Calculated properties

crystal  case  theory  remark  thermochemical onset at 0 K [eV]
gas-phase ion-pair formation e⁻ + Si(OMe)(OEt) → Si(OEt)⁺ + OCH3⁻ + e⁻  -  CCSD(T)//ωB97X-D3(BJ)  not checked against measurements  9.36
gas-phase EI fragmentation pathway InH(NH2)2 + e⁻ → In(NH2)2 + H⁺ + 2e⁻  -  r2SCAN-D4//ωB97X-D3(BJ)  not checked against measurements  16.47
gas-phase dissociative ionization e⁻ + VO(OiPr) → VO⁺ + OiPr + 2 e⁻  -  CCSD(T)//ωB97X-D3(BJ)  not checked against measurements; some of this molecule's thresholds have a large triples correction  11.49
gas-phase dissociative ionization e⁻ + CuCp(NMe3) → Cu(NMe3) + Cp⁺ + 2 e⁻  -  r2SCAN-D4//ωB97X-D3(BJ)  not checked against measurements  11.38
the gas-phase dissociative ionization e⁻ + Hf(vinyl)(OMe)3 → Hf(vinyl)(OMe)2 + OCH3⁺ (rearranged) + 2 e⁻  -  r2SCAN-D4//ωB97X-D3(BJ)  not checked against measurements  12.46
dissociative electron capture by gaseous C2F5CN to give CF3CFCN + F⁻  parent molecule: pentafluoropropionitrile  ωB97M-V//ωB97X-D3(BJ)  not checked against measurements  1.20
the gas-phase dissociative electron attachment e⁻ + tBuCOOH → (CH3)3CCO⁻ + OH  parent molecule: pivalic acid  r2SCAN-D4//ωB97X-D3(BJ)  not checked against measurements  4.13
the gas-phase dissociative electron attachment e⁻ + ZrCl4(NCMe) → ZrCl3(NCMe)⁻ + Cl  NCMe: acetonitrile  PBE0-D3(BJ)//ωB97X-D3(BJ)  not checked against measurements  2.77
gas-phase dissociative electron attachment e⁻ + Ga(CH2Ph)Cl2 → Ga(CH2Ph)Cl + Cl⁻  -  r2SCAN-D4//ωB97X-D3(BJ)  not checked against measurements  0.65
gas-phase dissociative ionization e⁻ + AlMe2(NMe2) → AlMe(NMe2)⁺ + CH3 + 2 e⁻  -  ωB97M-V//ωB97X-D3(BJ)  not checked against measurements  9.80
gas-phase EI fragmentation pathway CCl2BrI + e⁻ → CCl2I + Br⁺ + 2e⁻  -  B2GP-PLYP-D3(BJ)//ωB97X-D3(BJ)  this method's mean absolute error is over its lab check's limit  13.86
the gas-phase dissociative ionization e⁻ + Cu(NH3) → Cu⁺ + NH3 + 2 e⁻  -  CCSD(T)//ωB97X-D3(BJ)  not checked against measurements  8.32